Calculated properties

derived from the RPA on formation and cohesion (on r²SCAN's orbitals) predicts that Ra2LaTaO6 (space group R-3) has a formation energy per O atom by the RPA of -5.49 eV.